Calculated properties

Q: What does r2SCAN+rVV10 give for the etch step *TiF3 + HF(g) → *TiF3-F + H (on 1 OH) (HF splitting its H-F bond; once the site has reacted with 3 HF) on pristine (001) facet of anatase TiO2 (1.28 nm² supercell) (remark: the surface is metastable, as it has a lower form)?
A: The length of the newly formed Ti-F bond in the product is 1.89 Å.